Calculations on Lu2SeS2 (Immm) with r2SCAN+rVV10 yield an electron density-of-states effective mass of 0.49 m₀, a N_C (300 K) of 8.7e+18 per cm³, a spacing of the two lowest CBs of 1.34 eV, a valence-band hole effective mass of 0.60 m₀, a hole DOS effective mass of 1.0 m₀ and an effective density of states in the valence band at 300 K of 2.5e+19 per cm³. Calculations on Rb4PbO3 (Pbca) with r2SCAN yield an electron density-of-states effective mass of 1.6 m₀, a N_C (300 K) of 4.9e+19 per cm³, a spacing of the two lowest CBs of 0.00 eV, a valence-band hole effective mass of 4.5 m₀, a hole DOS effective mass of 3.8 m₀ and an effective density of states in the valence band at 300 K of 1.9e+20 per cm³. Calculations on Rb2NaZrCl6 (Fm-3m) with r2SCAN+rVV10 yield an electron density-of-states effective mass of 2.4 m₀, a N_C (300 K) of 9.1e+19 per cm³, a ΔE to next CB (same spin) of 0.00 eV, a spin splitting between the conduction band edges of 0.39 eV, a valence-band hole effective mass of 6.9 m₀ and a hole DOS effective mass of 8.4 m₀. Calculations on LiCm(CN2)2 (P2_1/m) with r2SCAN yield an electron density-of-states effective mass of 10 m₀, a N_C (300 K) of 8.2e+20 per cm³, a ΔE to next CB (same spin) of 0.01 eV, a valence-band hole effective mass of 1.2 m₀, a hole DOS effective mass of 1.5 m₀ and an effective density of states in the valence band at 300 K of 4.6e+19 per cm³. Calculations on BaSrMnSe3 (Pnma) with r2SCAN+rVV10 yield an electron density-of-states effective mass of 0.69 m₀, a N_C (300 K) of 1.4e+19 per cm³, a ΔE to next CB (same spin) of 0.05 eV, a valence-band hole effective mass of 2.6 m₀, a hole DOS effective mass of 2.4 m₀ and an effective density of states in the valence band at 300 K of 9.4e+19 per cm³. With r2SCAN, we obtain for LiCa3RuO6 (R-3c) an electron density-of-states effective mass of 8.0 m₀, a N_C (300 K) of 5.7e+20 per cm³, a ΔE to next CB (same spin) of 0.00 eV, a valence-band hole effective mass of 5.6 m₀, a hole DOS effective mass of 13 m₀ and an effective density of states in the valence band at 300 K of 1.1e+21 per cm³. Calculations on SrBiFeTiO6 (R3) with r2SCAN+U yield an electron density-of-states effective mass of 11 m₀, a N_C (300 K) of 9.4e+20 per cm³, a ΔE to next CB (same spin) of 0.00 eV, a valence-band hole effective mass of 3.9 m₀, a hole DOS effective mass of 8.5 m₀ and an effective density of states in the valence band at 300 K of 6.2e+20 per cm³. Calculations on MnZn2H5 (Imm2) with r2SCAN yield an electron density-of-states effective mass of 2.4 m₀, a N_C (300 K) of 9.4e+19 per cm³, a spacing of the two lowest CBs of 1.14 eV, a valence-band hole effective mass of 2.8 m₀, a hole DOS effective mass of 4.2 m₀ and an effective density of states in the valence band at 300 K of 2.2e+20 per cm³.